First-principles data

TiCuSb in I4/mmm, no. 139
functional: DFT (r2SCAN)
cell length a: 3.918 Å
cell length c: 13.48 Å
ρ: 7.485 g cm⁻³
mean nearest-neighbour (NN) spacing: 2.723 Å
minimum nearest-neighbour distance: 2.719 Å

Ti2MoAl in P4/mmm, (110) surface, 6.8 Å film
functional: rev-vdW-DF2
electronic DOS in a window of about ±0.2 eV centered on the Fermi energy: 1.161 states/eV per atom